Relaxed structures from a DFT study of the reaction Nb(CH3)3Cl2* + H* → Nb(CH3)3Cl* + HCl* on Si-terminated NbSi2(10-12) precovered with 9.8 H per nm²

They can include metastable forms and reference structures, such as a clean host or a free molecule. Learned potentials proposed many of the starting structures, and made any amorphous part.

A slab (H15Nb27Si60), relaxed in rev-vdW-DF2 with the first 45 atoms held:
102
Lattice="14.3393 0 0 -4.658 10.7008 0 0 0 25" pbc="T T F"
Si 10.837 1.617 6
Si 6.56 2.243 6.037
Si -0.275 5.184 6
Si 9.787 5.81 6.037
Si 2.952 8.751 6
Si -1.325 9.377 6.037
Si 13.782 0.504 6.487
Si 2.67 4.071 6.487
Si 5.897 7.638 6.487
Nb 8.364 0.541 6.881
Si 4.105 1.081 6.863
Nb 11.592 4.108 6.881
Si 7.332 4.648 6.863
Nb 0.479 7.674 6.881
Si 10.559 8.215 6.863
Nb 0.284 2.986 7.313
Nb 3.511 6.553 7.313
Nb 6.738 10.12 7.313
Nb 1.702 0.082 7.744
Nb 4.929 3.648 7.744
Nb 8.156 7.215 7.744
Si 9.119 3.031 7.763
Si -1.993 6.598 7.763
Si 1.234 10.165 7.763
Si 12.238 1.901 8.138
Si 1.126 5.468 8.138
Si 4.353 9.035 8.138
Si 6.803 2.023 8.588
Si 2.526 2.649 8.626
Si 10.03 5.59 8.588
Si 5.753 6.216 8.626
Si -1.082 9.157 8.588
Si 8.981 9.783 8.626
Si 9.748 0.911 9.076
Si -1.364 4.478 9.076
Si 1.863 8.045 9.076
Nb 4.331 0.947 9.47
Si 0.071 1.487 9.451
Nb 7.558 4.514 9.47
Si 3.298 5.054 9.451
Nb 10.785 8.081 9.47
Si 6.525 8.621 9.451
Nb 10.589 3.393 9.901
Nb -0.523 6.96 9.901
Nb 2.704 10.526 9.901
Nb 11.999 0.492 10.31
Si 5.086 3.454 10.312
Nb 0.89 4.054 10.338
Si 8.313 6.996 10.33
Nb 4.123 7.627 10.304
Si -2.816 10.561 10.323
Si 8.202 2.295 10.692
Si 11.434 5.84 10.699
Si 0.375 9.389 10.683
Si 9.239 9.601 11.135
Si 2.734 2.422 11.185
Si 12.832 3.03 11.175
Si 6.009 6.036 11.192
Si 1.723 6.615 11.237
Si 4.953 10.185 11.188
Si -2.109 8.423 11.647
Si 5.65 1.393 11.721
Si 8.939 4.912 11.717
Nb 3.577 4.944 12.014
Nb 0.246 1.333 12.088
Si 10.352 1.929 12.1
Si -0.734 5.447 12.116
Nb 6.811 8.517 12.056
Si 2.597 8.973 12.105
Nb 6.574 3.806 12.392
Nb 9.763 7.425 12.47
Nb 3.335 0.228 12.55
Nb 11.192 4.407 12.823
Si 12.062 0.439 12.93
Nb 7.937 0.855 12.859
Si 4.428 7.46 12.899
Nb 0.121 7.955 12.923
Si 0.944 3.837 12.981
Si 7.404 6.151 13.231
H 8.438 8.64 13.2
Si -3.638 9.744 13.229
Si 4.035 2.709 13.333
H 5.002 4.582 13.312
Si 1.029 10.316 13.467
Si 8.905 3.287 13.62
Si -2.286 6.748 13.557
H 2.708 1.505 13.722
H 0.276 0.346 13.837
Si 12.931 2.677 13.832
Si 5.24 9.879 13.773
Si 1.951 5.801 13.89
H -2.232 10.084 14.039
H 4.351 0.324 14.154
H 9.121 0.607 14.294
H 0.962 6.993 14.325
H 6.7 0.394 14.449
H -1.192 7.597 14.404
H 0.776 8.995 14.426
H 4.276 2.791 14.815
H 5.449 9.527 15.22
H 13.298 2.316 15.257
H 2.326 5.643 15.34
